Relaxed structures from a DFT study of an As vacancy near the interface of pseudomorphic In0.5Al0.5As on In0.5Ga0.5As(001)

They can include metastable forms and reference structures, such as a clean host or a free molecule. Learned potentials proposed many of the starting structures, and made any amorphous part.

A periodic cell (Al24As95Ga24In48, charge -3), relaxed in r2SCAN:
191
Lattice="11.8138 0 0 0 11.8138 0 0 0 35.1779" pbc="T T T"
As 4.307 1.449 0.711
As 10.214 1.452 0.702
As 1.603 4.432 0.705
As 7.51 4.431 0.703
As 4.308 7.357 0.701
As 10.216 7.358 0.708
As 1.601 10.338 0.703
As 7.51 10.337 0.707
Ga 2.946 2.933 2.186
Ga 8.855 2.931 2.18
In 5.9 5.883 2.199
In 11.809 5.884 2.207
Ga 2.948 8.837 2.177
Ga 8.855 8.838 2.186
In 5.899 11.785 2.209
In 11.805 11.792 2.199
As 1.585 1.459 3.649
As 7.496 1.464 3.647
As 10.216 4.386 3.649
As 1.595 7.369 3.65
As 7.495 7.363 3.648
As 4.309 4.394 3.65
As 4.305 10.284 3.651
As 10.214 10.302 3.651
Ga 2.948 5.875 5.132
Ga 8.845 5.862 5.124
Ga 2.941 11.773 5.12
Ga 8.843 11.779 5.128
In 5.895 2.918 5.155
In 11.797 2.911 5.161
In 5.887 8.804 5.16
In 11.809 8.831 5.151
As 4.303 1.411 6.578
As 10.198 1.421 6.602
As 1.591 4.399 6.588
As 7.487 4.4 6.601
As 4.315 7.303 6.623
As 10.207 7.33 6.572
As 1.588 10.314 6.596
As 7.469 10.315 6.579
Ga 8.828 8.807 8.04
Ga 2.944 2.892 8.061
Ga 8.819 2.891 8.094
In 11.797 5.863 8.08
Ga 2.963 8.829 8.08
In 5.876 11.763 8.113
In 11.791 11.763 8.111
In 5.887 5.813 8.159
As 1.578 1.454 9.529
As 10.2 4.37 9.515
As 1.598 7.338 9.504
As 7.484 7.359 9.529
As 10.152 10.277 9.497
As 7.473 1.413 9.566
As 4.334 4.244 9.585
As 4.298 10.283 9.569
In 11.761 8.805 10.947
In 11.783 2.907 11.035
Ga 2.978 5.827 10.951
Ga 8.827 5.84 10.992
Ga 2.923 11.8 11.047
In 5.986 8.89 11.092
Ga 8.768 11.679 11.073
In 5.849 2.712 11.212
As 10.156 1.435 12.443
As 1.595 4.41 12.429
As 4.301 7.325 12.363
As 10.205 7.324 12.418
As 1.492 10.306 12.379
As 7.469 4.366 12.464
As 4.315 1.151 12.741
As 7.329 10.473 12.665
Ga 8.819 8.885 13.808
Ga 3.082 8.98 13.801
In 11.791 0.001 13.911
Ga 2.937 2.892 13.882
In 0.031 5.921 13.923
In 5.89 5.907 13.9
Ga 8.761 2.847 13.989
In 4.645 10.887 14.848
As 7.289 1.251 15.183
As 10.183 4.438 15.319
As 7.543 7.38 15.324
As 1.663 7.468 15.277
As 1.479 1.585 15.374
As 4.31 4.402 15.353
As 10.196 10.324 15.353
In 6.046 9.16 16.534
Ga 8.809 0.09 16.731
Ga 3.074 0.18 16.656
In 5.999 2.905 16.736
In 11.772 3.065 16.843
Ga 8.884 5.936 16.777
Ga 3.004 5.994 16.751
In 0.068 8.919 16.778
As 4.411 7.574 18.099
As 7.517 4.472 18.249
As 1.691 10.456 18.182
As 10.209 1.518 18.269
As 4.321 1.605 18.31
As 1.636 4.526 18.263
As 10.252 7.439 18.251
As 7.578 10.397 18.303
In 5.917 6.037 19.609
Al 3.003 8.939 19.622
In 0.055 0.048 19.664
In 5.92 0.062 19.68
Al 8.873 3.007 19.709
Al 2.995 3.068 19.736
In 0.029 5.978 19.718
Al 8.915 8.922 19.72
As 1.631 1.547 21.182
As 7.524 1.532 21.196
As 10.237 4.48 21.194
As 4.353 4.56 21.183
As 7.538 7.436 21.176
As 1.657 7.473 21.163
As 4.327 10.386 21.176
As 10.27 10.4 21.198
Al 2.98 0.057 22.623
Al 8.89 0.054 22.633
In 0.023 2.999 22.645
In 5.928 3.032 22.623
Al 2.983 5.994 22.636
Al 8.88 5.957 22.634
In 0.05 8.921 22.641
In 5.933 8.913 22.625
As 4.331 1.534 24.112
As 10.234 1.52 24.134
As 1.632 4.494 24.116
As 7.534 4.485 24.132
As 4.335 7.444 24.138
As 10.245 7.43 24.116
As 1.641 10.399 24.136
As 7.536 10.388 24.12
In 0.02 0.04 25.591
In 5.926 0.048 25.574
Al 2.972 3.001 25.569
Al 8.878 2.995 25.581
In 0.019 5.948 25.583
In 5.925 5.95 25.59
Al 2.98 8.912 25.588
Al 8.884 8.9 25.57
As 1.625 1.524 27.063
As 7.528 1.518 27.066
As 4.324 4.459 27.065
As 10.234 4.46 27.066
As 1.624 7.428 27.065
As 7.534 7.428 27.064
As 4.333 10.377 27.069
As 10.232 10.363 27.066
Al 2.968 0.033 28.52
Al 8.873 0.026 28.519
In 0.014 2.98 28.537
In 5.918 2.979 28.537
Al 2.966 5.935 28.519
Al 8.875 5.934 28.52
In 0.013 8.885 28.538
In 5.924 8.889 28.536
As 4.319 1.49 30.008
As 10.226 1.487 30.005
As 1.618 4.461 30.005
As 7.524 4.46 30.004
As 4.321 7.396 30.003
As 10.226 7.394 30.006
As 1.618 10.369 30.003
As 7.526 10.367 30.006
In 0.007 0.009 31.486
In 5.913 0.009 31.486
Al 2.96 2.966 31.465
Al 8.867 2.964 31.464
In 0.006 5.916 31.486
In 5.913 5.916 31.486
Al 2.961 8.873 31.462
Al 8.868 8.871 31.465
As 1.611 1.493 32.944
As 7.517 1.492 32.944
As 4.314 4.422 32.946
As 10.22 4.423 32.945
As 1.611 7.399 32.943
As 7.518 7.399 32.944
As 4.313 10.33 32.945
As 10.22 10.33 32.945
In 0 2.948 34.437
In 5.906 2.944 34.44
Al 2.953 5.901 34.406
Al 8.862 5.902 34.408
In 0 8.852 34.437
In 5.908 8.854 34.437
Al 2.954 11.809 34.409
Al 8.86 11.807 34.408

A periodic cell (Al24As95Ga24In48, charge -2, net moment 1 μB), relaxed in r2SCAN:
191
Lattice="11.8138 0 0 0 11.8138 0 0 0 35.1779" pbc="T T T"
As 4.323 1.447 0.705
As 10.227 1.449 0.7
As 1.615 4.426 0.701
As 7.522 4.424 0.703
As 4.321 7.352 0.698
As 10.229 7.355 0.702
As 1.617 10.329 0.705
As 7.523 10.332 0.7
Ga 2.967 2.933 2.173
Ga 8.876 2.931 2.175
In 0.015 5.886 2.192
In 5.92 5.886 2.19
Ga 2.972 8.833 2.174
Ga 8.875 8.841 2.173
In 0.013 11.795 2.188
In 5.923 11.789 2.194
As 1.613 1.46 3.641
As 7.524 1.456 3.646
As 4.332 4.393 3.644
As 10.242 4.391 3.645
As 1.617 7.361 3.647
As 7.521 7.366 3.64
As 4.34 10.286 3.645
As 10.24 10.302 3.643
In 0.021 2.921 5.142
In 5.925 2.919 5.136
Ga 2.976 5.871 5.121
Ga 8.878 5.876 5.108
In 0.023 8.832 5.135
Ga 2.973 11.774 5.099
Ga 8.883 11.781 5.119
In 5.934 8.819 5.151
As 4.338 1.408 6.567
As 10.251 1.423 6.592
As 1.625 4.394 6.594
As 7.524 4.406 6.577
As 4.34 7.324 6.598
As 10.243 7.337 6.574
As 1.62 10.317 6.579
As 7.535 10.309 6.592
Ga 8.877 2.913 8.047
Ga 2.985 2.878 8.052
In 5.924 5.838 8.1
In 0.025 5.876 8.07
Ga 2.982 8.831 8.053
Ga 8.908 8.824 8.066
In 0.029 11.766 8.098
In 5.921 11.76 8.083
As 7.523 1.438 9.512
As 4.352 4.3 9.532
As 10.249 4.375 9.504
As 1.622 7.363 9.507
As 7.519 7.363 9.507
As 4.332 10.283 9.541
As 1.643 1.418 9.551
As 10.275 10.271 9.559
Ga 2.989 5.841 10.928
In 0.026 2.899 11
Ga 8.886 5.875 10.954
In 5.933 8.812 11.037
Ga 8.867 11.762 10.99
In 5.913 2.81 11.079
In 0.114 8.848 11.081
Ga 2.989 11.747 11.076
As 10.247 1.415 12.445
As 1.617 4.412 12.415
As 7.537 4.378 12.406
As 4.319 7.273 12.399
As 10.241 7.35 12.414
As 7.471 10.363 12.479
As 4.388 1.303 12.615
As 1.759 10.234 12.608
Ga 2.998 2.945 13.876
Ga 8.883 2.931 13.896
In 5.956 5.863 13.871
In 11.798 5.858 13.896
Ga 8.839 8.828 13.855
In 0.034 11.732 13.911
Ga 3.237 8.717 14.174
In 5.866 11.557 14.306
As 1.541 1.553 15.306
As 7.375 7.5 15.336
As 7.522 1.501 15.351
As 4.299 4.452 15.357
As 10.136 4.484 15.356
As 1.538 7.326 15.35
As 10.173 10.33 15.35
In 5.365 9.244 16.008
In 5.927 2.992 16.788
In 11.752 3.011 16.809
Ga 2.922 5.949 16.843
Ga 8.763 6.014 16.793
In 11.778 8.847 16.779
Ga 8.787 11.804 16.855
Ga 2.35 0.658 17.434
As 4.348 7.588 18.069
As 7.31 10.222 18.071
As 10.183 1.493 18.279
As 1.578 4.449 18.292
As 7.477 4.498 18.282
As 10.168 7.422 18.286
As 1.563 10.302 18.284
As 4.393 1.577 18.384
In 5.862 6.072 19.621
Al 8.753 8.94 19.644
In 11.803 0.029 19.73
Al 8.834 2.987 19.715
In 11.79 5.946 19.725
Al 2.972 8.858 19.688
In 5.971 11.754 19.696
Al 2.957 3.016 19.765
As 1.595 1.513 21.215
As 7.485 1.51 21.193
As 10.194 4.452 21.199
As 4.303 4.558 21.172
As 1.589 7.428 21.192
As 7.487 7.441 21.183
As 4.287 10.361 21.187
As 10.147 10.37 21.169
Al 8.838 0.038 22.648
In 5.879 3.02 22.614
Al 8.834 5.944 22.63
In 11.775 8.908 22.623
Al 2.944 0.026 22.65
In 11.798 2.98 22.665
Al 2.933 5.962 22.66
In 5.884 8.895 22.655
As 4.301 1.515 24.113
As 10.199 1.494 24.139
As 1.593 4.466 24.133
As 7.496 4.463 24.121
As 4.292 7.415 24.147
As 10.197 7.407 24.116
As 1.583 10.364 24.122
As 7.494 10.373 24.133
In 5.896 0.039 25.589
In 11.806 0.021 25.598
Al 2.945 2.977 25.579
Al 8.846 2.98 25.579
In 5.897 5.929 25.595
In 11.799 5.938 25.589
Al 2.935 8.89 25.587
Al 8.848 8.885 25.577
As 1.6 1.502 27.067
As 7.506 1.506 27.07
As 4.3 4.438 27.067
As 10.205 4.443 27.063
As 1.594 7.409 27.07
As 7.505 7.409 27.066
As 10.206 10.344 27.067
As 4.298 10.358 27.062
Al 2.949 0.016 28.523
Al 8.856 0.013 28.52
In 5.901 2.968 28.543
In 11.808 2.97 28.536
Al 2.948 5.92 28.521
Al 8.855 5.922 28.52
In 5.899 8.879 28.533
In 11.806 8.875 28.543
As 4.306 1.474 30.007
As 10.214 1.474 30.003
As 1.604 4.445 30.005
As 7.512 4.447 30.005
As 4.306 7.382 30.001
As 10.211 7.38 30.007
As 1.605 10.354 30.005
As 7.511 10.353 30.004
In 0.002 0.004 31.484
In 5.909 0.002 31.484
Al 2.955 2.955 31.464
Al 8.863 2.956 31.461
In 0.001 5.91 31.484
In 5.908 5.912 31.483
Al 2.956 8.863 31.461
Al 8.861 8.863 31.463
As 1.611 1.481 32.946
As 7.518 1.482 32.942
As 4.314 4.414 32.942
As 10.22 4.415 32.943
As 1.611 7.389 32.942
As 7.518 7.389 32.944
As 4.313 10.321 32.943
As 10.22 10.322 32.942
In 0.008 2.945 34.429
In 5.915 2.944 34.43
Al 2.961 5.896 34.401
Al 8.869 5.897 34.405
In 0.009 8.852 34.429
In 5.915 8.852 34.43
Al 2.962 11.803 34.407
Al 8.868 11.805 34.402

A periodic cell (Al24As95Ga24In48, charge -2, net moment 1 μB), relaxed in r2SCAN:
191
Lattice="11.8138 0 0 0 11.8138 0 0 0 35.1779" pbc="T T T"
As 4.318 1.45 0.708
As 10.223 1.452 0.704
As 1.611 4.427 0.706
As 7.518 4.427 0.707
As 4.317 7.355 0.702
As 10.224 7.359 0.706
As 1.612 10.332 0.708
As 7.518 10.334 0.705
Ga 2.962 2.932 2.179
Ga 8.87 2.933 2.179
In 0.009 5.887 2.195
In 5.915 5.888 2.195
Ga 2.965 8.835 2.178
Ga 8.869 8.841 2.179
In 0.009 11.796 2.193
In 5.916 11.791 2.197
As 7.519 1.457 3.65
As 4.328 4.393 3.649
As 10.237 4.391 3.65
As 7.515 7.366 3.649
As 4.334 10.287 3.649
As 10.235 10.302 3.649
As 1.61 1.456 3.65
As 1.611 7.361 3.651
In 0.015 2.92 5.147
In 5.92 2.918 5.141
Ga 2.969 5.869 5.125
Ga 8.874 5.873 5.116
In 0.016 8.829 5.14
Ga 2.97 11.768 5.111
Ga 8.877 11.781 5.124
In 5.926 8.822 5.157
As 4.339 1.405 6.576
As 10.243 1.422 6.599
As 1.62 4.392 6.599
As 7.52 4.401 6.587
As 4.333 7.322 6.602
As 10.24 7.333 6.583
As 1.615 10.306 6.59
As 7.529 10.309 6.6
Ga 2.98 2.874 8.054
Ga 8.876 2.91 8.062
In 5.922 5.842 8.103
In 0.02 5.87 8.081
Ga 2.974 8.816 8.069
Ga 8.897 8.817 8.072
In 0.022 11.761 8.101
In 5.927 11.765 8.098
As 1.63 1.42 9.549
As 7.529 1.439 9.539
As 4.351 4.298 9.527
As 10.243 4.373 9.52
As 1.617 7.343 9.531
As 7.517 7.356 9.519
As 4.33 10.279 9.539
As 10.267 10.263 9.559
In 0.019 2.896 11.015
Ga 2.987 5.808 10.95
Ga 8.88 5.868 10.981
In 5.92 8.805 11.04
Ga 8.882 11.758 11.011
In 5.926 2.847 11.089
In 0.083 8.829 11.086
Ga 2.977 11.742 11.056
As 4.332 7.24 12.397
As 10.223 7.341 12.447
As 10.263 1.405 12.476
As 1.617 4.379 12.451
As 7.533 4.397 12.456
As 7.497 10.322 12.477
As 4.362 1.333 12.574
As 1.729 10.24 12.576
Ga 2.985 2.91 13.938
Ga 8.89 2.922 13.917
In 11.796 5.844 13.912
Ga 8.818 8.795 13.93
In 5.988 5.921 13.952
In 0.072 11.75 13.962
Ga 3.193 8.71 14.071
In 5.901 11.634 14.182
As 1.539 7.34 15.34
As 1.682 1.415 15.425
As 7.519 1.498 15.384
As 10.186 4.427 15.383
As 4.312 4.45 15.367
As 10.19 10.329 15.362
As 7.308 7.597 15.458
In 4.912 9.571 16.037
In 0.017 2.94 16.827
In 5.908 2.982 16.834
Ga 2.934 5.961 16.826
Ga 8.769 6.027 16.759
In 0.001 8.875 16.809
Ga 3.167 11.765 16.906
Ga 8.789 11.774 16.869
As 4.319 7.63 18.054
As 7.276 10.225 18.059
As 10.181 1.499 18.278
As 1.582 4.467 18.288
As 7.486 4.516 18.269
As 10.176 7.43 18.271
As 1.569 10.393 18.287
As 4.339 1.56 18.381
In 5.865 6.108 19.587
Al 8.748 8.962 19.618
In 11.783 0.054 19.747
Al 8.838 3.011 19.713
In 11.779 5.956 19.721
Al 2.935 8.89 19.679
In 5.979 11.793 19.686
Al 2.948 3.038 19.764
As 1.593 1.532 21.211
As 7.498 1.529 21.194
As 10.192 4.468 21.204
As 4.316 4.574 21.15
As 1.581 7.436 21.187
As 7.488 7.46 21.169
As 4.289 10.378 21.172
As 10.148 10.37 21.167
Al 2.95 0.034 22.637
Al 8.844 0.049 22.643
In 5.884 3.035 22.604
Al 2.938 5.973 22.645
Al 8.827 5.962 22.625
In 5.88 8.912 22.64
In 11.775 8.914 22.625
In 11.796 2.996 22.667
As 4.299 1.531 24.103
As 10.2 1.505 24.139
As 1.596 4.482 24.128
As 7.494 4.479 24.12
As 4.293 7.427 24.137
As 10.191 7.419 24.117
As 1.583 10.378 24.117
As 7.493 10.384 24.127
In 11.806 0.031 25.596
In 5.892 0.051 25.58
Al 2.945 2.99 25.574
Al 8.844 2.992 25.577
In 5.893 5.943 25.592
In 11.797 5.949 25.586
Al 2.935 8.901 25.58
Al 8.844 8.898 25.575
As 1.6 1.514 27.064
As 7.502 1.516 27.066
As 4.298 4.45 27.066
As 10.204 4.453 27.062
As 1.593 7.421 27.066
As 7.502 7.42 27.065
As 4.296 10.369 27.058
As 10.204 10.355 27.066
Al 2.947 0.025 28.521
Al 8.852 0.023 28.519
In 5.898 2.978 28.54
In 11.805 2.978 28.534
Al 2.944 5.93 28.519
Al 8.852 5.931 28.519
In 5.895 8.89 28.531
In 11.804 8.884 28.541
As 4.303 1.482 30.007
As 10.21 1.483 30.003
As 1.601 4.454 30.005
As 7.509 4.455 30.006
As 4.302 7.392 30.001
As 10.208 7.388 30.006
As 1.602 10.362 30.005
As 7.508 10.361 30.004
In 5.904 0.009 31.485
In 11.811 0.01 31.483
Al 2.95 2.962 31.464
Al 8.858 2.963 31.463
In 5.903 5.919 31.482
In 11.81 5.916 31.484
Al 2.951 8.87 31.463
Al 8.857 8.87 31.463
As 1.607 1.487 32.947
As 7.514 1.488 32.945
As 4.31 4.42 32.944
As 10.216 4.421 32.946
As 1.606 7.394 32.945
As 7.513 7.394 32.945
As 4.309 10.327 32.945
As 10.216 10.328 32.944
In 0.003 2.949 34.431
In 5.91 2.949 34.432
Al 2.956 5.9 34.405
Al 8.863 5.902 34.407
In 0.003 8.856 34.432
In 5.91 8.856 34.431
Al 2.957 11.807 34.408
Al 8.864 11.808 34.406

A periodic cell (Al24As95Ga24In48, charge -1), relaxed in r2SCAN:
191
Lattice="11.8138 0 0 0 11.8138 0 0 0 35.1779" pbc="T T T"
As 4.319 1.47 0.72
As 10.223 1.474 0.716
As 1.61 4.448 0.716
As 7.519 4.446 0.717
As 4.316 7.382 0.719
As 10.225 7.379 0.717
As 1.611 10.354 0.717
As 7.517 10.354 0.716
In 0.009 0.007 2.201
In 5.917 0.001 2.208
Ga 2.964 2.961 2.188
Ga 8.871 2.961 2.192
In 0.011 5.912 2.205
In 5.917 5.912 2.201
Ga 2.963 8.87 2.194
Ga 8.87 8.866 2.187
As 1.602 1.492 3.661
As 7.512 1.49 3.664
As 4.322 4.429 3.661
As 10.232 4.428 3.669
As 1.604 7.398 3.667
As 7.512 7.395 3.661
As 4.323 10.333 3.675
As 10.229 10.335 3.66
Ga 2.962 0.016 5.137
Ga 8.871 0.003 5.132
Ga 2.967 5.914 5.134
Ga 8.868 5.913 5.135
In 0.014 2.958 5.159
In 5.912 2.956 5.151
In 5.913 8.849 5.159
In 0.007 8.868 5.152
As 4.311 1.492 6.618
As 10.235 1.465 6.612
As 1.611 4.448 6.612
As 7.505 4.444 6.605
As 4.331 7.356 6.626
As 10.223 7.386 6.609
As 1.609 10.35 6.604
As 7.501 10.354 6.599
In 0.025 0.002 8.106
Ga 2.97 2.99 8.113
Ga 8.861 2.952 8.065
In 0.015 5.92 8.091
In 5.907 5.868 8.136
Ga 2.975 8.869 8.075
Ga 8.851 8.869 8.074
In 5.894 11.81 8.088
As 7.481 1.491 9.529
As 10.223 4.427 9.522
As 1.626 7.395 9.543
As 10.22 10.333 9.538
As 1.631 1.489 9.562
As 7.48 7.407 9.551
As 4.319 10.327 9.559
As 4.328 4.414 9.656
Ga 8.831 0.005 10.984
In 0.016 2.971 11.005
Ga 8.845 5.902 10.979
In 0.013 8.854 11.004
Ga 2.98 0.005 11.056
In 5.891 2.846 11.133
Ga 2.992 6.003 11.107
In 5.881 8.847 11.084
As 10.161 1.526 12.414
As 10.246 7.345 12.429
As 1.642 4.418 12.466
As 7.461 4.469 12.462
As 1.551 10.382 12.461
As 7.506 10.353 12.477
As 4.405 1.263 12.666
As 4.215 7.585 12.664
In 11.732 0.048 13.863
Ga 2.999 2.902 13.915
Ga 8.821 2.982 13.91
In 0.017 5.882 13.913
In 5.863 5.975 13.919
Ga 8.886 8.838 13.867
Ga 2.819 9.273 14.329
In 5.92 11.439 14.336
As 1.57 1.456 15.319
As 7.507 1.484 15.365
As 4.319 4.426 15.371
As 10.217 4.425 15.363
As 1.546 7.397 15.383
As 7.501 7.427 15.356
As 10.215 10.333 15.362
In 5.928 9.296 16.434
Ga 2.826 11.374 16.386
Ga 8.886 0.041 16.827
In 5.863 2.889 16.848
In 0.037 2.969 16.834
Ga 8.824 5.902 16.811
Ga 2.987 5.977 16.793
In 11.739 8.809 16.863
As 4.196 1.274 18.081
As 4.411 7.601 18.055
As 10.244 1.51 18.294
As 7.467 4.428 18.267
As 1.651 4.461 18.261
As 10.168 7.333 18.319
As 1.56 10.309 18.257
As 7.522 10.368 18.271
Al 2.998 2.877 19.613
In 5.891 6.032 19.616
In 0.024 0.026 19.738
In 5.875 0.037 19.671
Al 8.852 2.977 19.728
In 0.025 5.894 19.743
Al 2.99 8.868 19.653
Al 8.842 8.868 19.727
As 4.321 4.447 21.076
As 1.639 1.501 21.185
As 7.495 1.489 21.176
As 10.22 4.428 21.206
As 1.641 7.405 21.163
As 7.494 7.404 21.199
As 4.312 10.34 21.173
As 10.225 10.337 21.186
Al 2.975 0.005 22.637
Al 8.86 0.009 22.631
In 5.91 3.007 22.611
Al 2.974 5.893 22.599
Al 8.862 5.921 22.645
In 0.029 8.87 22.644
In 0.019 2.955 22.661
In 5.898 8.879 22.663
As 4.324 1.501 24.1
As 10.219 1.471 24.119
As 7.515 4.449 24.123
As 1.623 4.45 24.113
As 4.306 7.366 24.112
As 10.229 7.391 24.114
As 1.619 10.356 24.125
As 7.515 10.357 24.123
In 0.009 0.005 25.599
In 5.916 0.026 25.587
Al 2.968 2.963 25.573
Al 8.87 2.961 25.575
In 0.015 5.918 25.591
In 5.915 5.918 25.599
Al 2.964 8.86 25.574
Al 8.873 8.873 25.575
As 1.615 1.496 27.059
As 7.522 1.498 27.065
As 4.314 4.429 27.066
As 10.224 4.43 27.057
As 1.613 7.401 27.066
As 7.523 7.404 27.061
As 4.317 10.339 27.051
As 10.222 10.335 27.066
Al 2.965 0.007 28.517
Al 8.871 0.009 28.523
In 0.012 2.963 28.541
In 5.918 2.963 28.546
Al 2.964 5.915 28.524
Al 8.873 5.916 28.519
In 0.01 8.868 28.546
In 5.918 8.874 28.538
As 4.314 1.473 30.006
As 10.223 1.476 30.006
As 1.614 4.448 30.008
As 7.522 4.45 30.006
As 4.317 7.384 30.004
As 10.221 7.38 30.008
As 1.615 10.357 30.006
As 7.521 10.356 30.007
In 0.011 0.008 31.49
In 5.917 0.007 31.49
Al 2.964 2.96 31.469
Al 8.871 2.962 31.468
In 0.01 5.914 31.491
In 5.918 5.916 31.489
Al 2.965 8.869 31.467
Al 8.87 8.868 31.469
As 1.614 1.494 32.953
As 7.52 1.494 32.95
As 4.316 4.427 32.952
As 10.222 4.427 32.952
As 1.614 7.402 32.95
As 7.52 7.401 32.953
As 4.315 10.334 32.952
As 10.223 10.334 32.952
Al 2.965 0.007 34.416
Al 8.87 0.007 34.415
In 0.01 2.961 34.438
In 5.917 2.959 34.44
Al 2.964 5.915 34.415
Al 8.871 5.913 34.415
In 0.011 8.867 34.439
In 5.916 8.867 34.439

A periodic cell (Al24As95Ga24In48, charge -1), relaxed in r2SCAN:
191
Lattice="11.8138 0 0 0 11.8138 0 0 0 35.1779" pbc="T T T"
As 4.319 1.447 0.709
As 10.224 1.45 0.703
As 1.612 4.424 0.705
As 7.519 4.423 0.707
As 4.318 7.353 0.702
As 10.225 7.356 0.706
As 1.613 10.329 0.708
As 7.519 10.331 0.705
Ga 2.963 2.931 2.177
Ga 8.872 2.93 2.177
In 0.01 5.885 2.193
In 5.916 5.885 2.19
Ga 2.968 8.832 2.176
Ga 8.871 8.839 2.176
In 0.009 11.793 2.189
In 5.917 11.788 2.196
As 1.609 1.455 3.647
As 7.52 1.454 3.649
As 4.329 4.392 3.648
As 10.237 4.391 3.65
As 7.516 7.363 3.646
As 10.236 10.301 3.647
As 1.613 7.359 3.65
As 4.335 10.286 3.651
In 0.016 2.918 5.141
In 5.921 2.917 5.134
Ga 2.971 5.869 5.121
Ga 8.874 5.874 5.112
In 0.018 8.829 5.133
Ga 2.968 11.769 5.105
Ga 8.878 11.779 5.12
In 5.929 8.817 5.151
As 4.337 1.406 6.572
As 10.245 1.423 6.598
As 1.622 4.389 6.597
As 7.519 4.401 6.585
As 4.335 7.323 6.602
As 10.24 7.337 6.58
As 1.613 10.309 6.589
As 7.532 10.305 6.597
Ga 2.982 2.873 8.048
Ga 8.873 2.909 8.051
In 5.92 5.838 8.097
In 0.022 5.872 8.064
Ga 2.977 8.823 8.059
Ga 8.903 8.821 8.068
In 0.019 11.762 8.098
In 5.92 11.758 8.081
As 7.521 1.43 9.524
As 4.35 4.294 9.531
As 10.246 4.375 9.508
As 1.619 7.348 9.518
As 7.515 7.36 9.513
As 4.327 10.284 9.543
As 1.638 1.413 9.551
As 10.266 10.27 9.571
Ga 2.988 5.822 10.93
In 0.023 2.896 10.991
Ga 8.883 5.873 10.953
In 5.926 8.813 11.029
Ga 8.859 11.757 11.004
In 5.915 2.815 11.076
In 0.109 8.841 11.076
Ga 2.982 11.746 11.068
As 1.613 4.393 12.431
As 7.542 4.373 12.413
As 4.319 7.262 12.392
As 10.232 7.351 12.42
As 10.256 1.412 12.453
As 7.448 10.362 12.497
As 4.377 1.311 12.612
As 1.762 10.226 12.606
Ga 8.888 2.922 13.894
Ga 3.015 2.95 13.892
In 5.962 5.866 13.863
In 11.8 5.862 13.89
Ga 8.829 8.826 13.854
In 0.03 11.708 13.906
Ga 3.236 8.697 14.155
In 5.84 11.578 14.315
As 1.552 1.524 15.335
As 7.376 7.497 15.342
As 10.163 10.329 15.35
As 7.524 1.5 15.357
As 4.306 4.464 15.364
As 10.154 4.47 15.353
As 1.54 7.325 15.352
In 5.332 9.224 15.997
In 5.937 3.007 16.782
In 11.749 3.016 16.839
Ga 2.925 5.953 16.842
Ga 8.777 6.01 16.794
In 11.779 8.856 16.762
Ga 8.782 11.796 16.853
Ga 2.712 0.369 17.111
As 4.339 7.597 18.071
As 7.301 10.223 18.064
As 10.178 1.492 18.28
As 1.577 4.459 18.298
As 7.478 4.506 18.284
As 10.18 7.429 18.28
As 1.565 10.37 18.254
As 4.371 1.581 18.369
In 5.866 6.088 19.623
Al 8.753 8.944 19.634
Al 8.837 3 19.722
In 11.783 5.953 19.737
Al 2.982 8.898 19.681
In 5.968 11.75 19.698
In 11.78 0.058 19.763
Al 2.941 3.041 19.783
As 1.596 1.526 21.218
As 7.483 1.515 21.179
As 10.193 4.459 21.204
As 4.319 4.555 21.164
As 1.594 7.451 21.168
As 7.491 7.452 21.18
As 4.291 10.372 21.193
As 10.159 10.356 21.164
Al 8.844 0.044 22.638
In 5.887 3.018 22.626
Al 2.936 5.973 22.643
Al 8.832 5.952 22.636
In 11.785 8.905 22.639
Al 2.947 0.032 22.657
In 11.794 2.994 22.68
In 5.889 8.899 22.665
As 4.301 1.52 24.113
As 10.198 1.496 24.133
As 1.598 4.483 24.123
As 7.496 4.472 24.121
As 4.292 7.416 24.138
As 10.198 7.41 24.117
As 1.584 10.374 24.123
As 7.5 10.383 24.125
In 5.898 0.043 25.595
In 11.803 0.026 25.607
Al 2.945 2.988 25.579
Al 8.846 2.984 25.581
In 5.894 5.934 25.602
In 11.8 5.942 25.599
Al 2.937 8.893 25.587
Al 8.85 8.892 25.579
As 1.599 1.512 27.062
As 7.505 1.512 27.069
As 4.299 4.442 27.068
As 10.206 4.444 27.062
As 1.595 7.416 27.069
As 7.504 7.416 27.062
As 10.205 10.347 27.067
As 4.3 10.359 27.059
Al 2.948 0.021 28.521
Al 8.854 0.017 28.524
In 5.9 2.972 28.549
In 11.807 2.973 28.543
Al 2.946 5.924 28.524
Al 8.854 5.925 28.521
In 5.899 8.882 28.539
In 11.806 8.878 28.549
As 4.303 1.476 30.006
As 10.212 1.476 30.004
As 1.603 4.45 30.006
As 7.511 4.452 30.005
As 4.305 7.385 30.002
As 10.209 7.381 30.006
As 1.605 10.359 30.004
As 7.509 10.357 30.005
In 0 0.006 31.488
In 5.905 0.004 31.488
Al 2.952 2.957 31.466
Al 8.86 2.958 31.464
In 5.906 5.913 31.487
In 11.812 5.912 31.488
Al 2.953 8.866 31.464
Al 8.859 8.864 31.465
As 1.609 1.483 32.947
As 7.515 1.484 32.944
As 4.311 4.415 32.944
As 10.217 4.416 32.945
As 1.608 7.391 32.944
As 7.515 7.39 32.946
As 4.31 10.323 32.946
As 10.218 10.323 32.944
In 0.004 2.945 34.431
In 5.911 2.944 34.433
Al 2.958 5.896 34.404
Al 8.865 5.898 34.408
In 0.005 8.852 34.432
In 5.911 8.852 34.432
Al 2.959 11.804 34.409
Al 8.865 11.805 34.405
